According to r2SCAN, ZnPt3Ba2 (Pmm2, No. 25) has a bare Drude plasma energy of 3.31 eV, a smallest principal value of unscreened ħω_p of 2.59 eV, a lowest plasmon excitation energy of 6.95 eV, a fraction of incident sunlight absorbed by an opaque specimen of 57 %, a visible light transmission (VLT) through a 10 nm film of 31 % and a spectral width of the indefinite-permittivity range of 0.00 eV.
At the r2SCAN level, CoLi4H6 (P4/mnc, No. 128) shows a bare Drude plasma energy of 2.82 eV, a lowest plasmon excitation energy of 2.06 eV, a transparency window width above the plasmon energy of 0.84 eV, a plasmonic quality factor −ε1/ε2 at 633 nm of 0.36, a fraction of incident sunlight absorbed by an opaque specimen of 61 % and a visible light transmission (VLT) through a 10 nm film of 93 %.